ZrIn3 (I4/mmm), (001) surface, ending in ZrIn over 2 In by DFT-r2SCAN -> electron work function 4.02 eV
orthorhombic La4Au3Ge(010) surface (Pmm2), terminated by La2AuGe over La2Au2 by DFT-r2SCAN -> electron work function 2.92 eV
C15 GdIr2(110) surface, terminated by half a plane of Ir over GdIr by DFT-r2SCAN -> electron work function 4.14 eV
cubic AgCr2Te4(100) surface (Fd-3m), terminated by Ag over 2 Te by r2SCAN+rVV10 -> electron work function 4.84 eV
rhombohedral Sc4Ir3Zn(10-11) surface (R-3m), terminated by half a plane of Zn over Sc by DFT-r2SCAN -> electron work function 3.37 eV
YAlC (Cmcm), (010) surface, ending in Al over YC by r2SCAN+rVV10 -> electron work function 4.67 eV
LaYCuSi3 (Fmmm), (010) surface, ending in LaY over CuSi3 by DFT-r2SCAN -> electron work function 3.35 eV
cubic perovskite BaNbO3 (Pm-3m), (111) surface, ending in half a plane of Nb over BaO3 by DFT-r2SCAN -> electron work function 2.96 eV
ruthenarsenite (RuAs), (101) surface plane, terminated by As over As and 2 Ru by DFT-r2SCAN -> electron work function 4.97 eV
hexagonal Ca2Co12P7(11-20) surface (P-6), terminated by Co over Ca2P by DFT-r2SCAN -> electron work function 3.06 eV
inverse perovskite La3InN(111) surface, terminated by half a plane of N over La3In by r2SCAN+rVV10 -> electron work function 3.29 eV
monoclinic LaMg11Ag(001) surface (C2/m), terminated by MgAg over 2 Mg by DFT-r2SCAN -> electron work function 3.67 eV
Sr2Ni4InSb3 (P-4m2), (112) surface, ending in NiSb over Sr2Ni2InSb by DFT-r2SCAN -> electron work function 3.71 eV
orthorhombic VAu2(011) surface (Immm), terminated by Au over Au by DFT-r2SCAN -> electron work function 4.44 eV
Ca3AuAl3Si2 (P-62m), (0001) surface, ending in Al3Si2 over Ca3Au by DFT-r2SCAN -> electron work function 5.03 eV
tetragonal ScPd2In4(101) surface (P4/mmm), terminated by half a plane of Sc over In by DFT-r2SCAN -> electron work function 3.76 eV
tetragonal Ta4MoC4(110) surface (I4/m), terminated by half a plane of Mo over TaC by DFT-r2SCAN -> electron work function 3.54 eV
Sc2In (P63/mmc), (0001) surface, ending in ScIn over Sc by DFT-r2SCAN -> electron work function 3.88 eV
tetragonal Y2RuZn4(110) surface (P4/nmm), terminated by half a plane of YZn2 over Zn by DFT-r2SCAN -> electron work function 3.06 eV
Sr2PtGe (P21/m), (001) surface, ending in Sr over Ge by DFT-r2SCAN -> electron work function 1.94 eV
hexagonal V3GaC2(0001) surface (P63/mmc), terminated by V over C by DFT-r2SCAN -> electron work function 4.61 eV
hexagonal Mg15Si(10-10) surface (P-6m2), terminated by 4 Mg over 4 Mg and 4 Mg by DFT-r2SCAN -> electron work function 3.63 eV
Zr3Co2CuAl3 (P-62m), (11-21) surface, ending in 2 Co over 2 Zr by DFT-r2SCAN -> electron work function 3.98 eV
tetragonal Ta4N5(110) surface (I4/m), terminated by N over Ta by DFT-r2SCAN -> electron work function 3.60 eV
monoclinic La8CoRuRh2(010) surface (P2/m), terminated by half a plane of La2Co over La2Rh by DFT-r2SCAN -> electron work function 2.52 eV
tetragonal AgCu2SbTe4(112) surface (I-42m), terminated by AgCu2Sb over 2 Te by r2SCAN+rVV10 -> electron work function 4.42 eV
triclinic CdSnGeAsP(01-2) surface (P1), terminated by As over P by DFT-r2SCAN -> electron work function 5.16 eV
orthorhombic NbAu(111) surface (Cmme), terminated by Au over Nb by DFT-r2SCAN -> electron work function 4.69 eV
trigonal Sc2Pt4GaAl(0001) surface (P-3m1), terminated by half a plane of Pt over Ga by DFT-r2SCAN -> electron work function 4.65 eV
cubic TaRhSn(331) surface (F-43m), terminated by half a plane of Ta over Sn by DFT-r2SCAN -> electron work function 4.02 eV
tetragonal ordered CoGa0.5Al0.5(100) surface (P4/mmm), terminated by CoGa over CoAl by DFT-r2SCAN -> electron work function 4.98 eV
tetragonal Pt2AuAl(001) surface (P4/mmm), terminated by Au over Pt by DFT-r2SCAN -> electron work function 5.18 eV